| Crystal | Space group | Case | Theory | Remark | Result |
|---|---|---|---|---|---|
| LuCuAs2 | P4/nmm | Au substituting for Cu, 1 in 8 | vdW-DF-cx | doubtful: it includes the strain energy of another functional's geometry | substitution energy 0.44 eV |
| Zn2HfSnO6 | P21/c | - | MACE-MPA-0 (machine-learned potential) | doubtful: the cell and its end members may not have kept one structure | energy of mixing from ZnHfO3 and ZnSnO3 in the Pnma structure 1.970 meV/atom |
| A15 Ta3Au | - | point defect As_Au, 1 of 8 replaced | AM05 | doubtful: it includes the strain energy of another functional's geometry | substitution energy -0.69 eV |
| Pt2Cu2Al | R-3m | neutral point defect V_Cu, 35-atom supercell, referenced to the pure elements | DFT (PBEsol) | - | formation energy 1.22 eV |